First-principles data

r2SCAN predicts that Ti2NbWC4 (I-4m2) has a theoretical density of 8.38 g/cm3, an energy above the convex hull of competing phases of 49 meV/atom, a cohesive energy of 7.46 eV atom⁻¹ and a DOS(EF) of 0.29 per eV per atom.